Simulation summary

1. C24H20N6O2 in P-1: r2SCAN+rVV10 field gradient Vzz (O) 14.9 ×10²¹ V/m², field gradient's asymmetry (O) 0.73, quadrupole coupling size (O) 9.24 MHz, highest NQR line (O) 2.55 MHz
2. Hf2IrN2 in I4/mmm: r²SCAN field gradient Vzz (Hf) 4.43 ×10²¹ V/m², field gradient's asymmetry (Hf) 0.00, quadrupole coupling size (Hf) 361 MHz, highest NQR line (Hf) 77.4 MHz, field gradient Vzz (N) 3.63 ×10²¹ V/m², field gradient's asymmetry (N) 0.00